First-principles data

* the reaction cyclo[C(CH2CH3)CH(O)CHCHCHCH]* → cyclo[C(CH2CH2)CH(O)CHCHCHCH]* + H* on Ru(10-11): rev-vdW-DF2 C-H distance in the transition state (breaking bond) 1.55 Å, magnitude of the transition state's imaginary frequency (rigid slab) 997 cm-1, net Bader charge on the adsorbate in the transition state -1.08 e, zero-point correction to the forward barrier -0.16 eV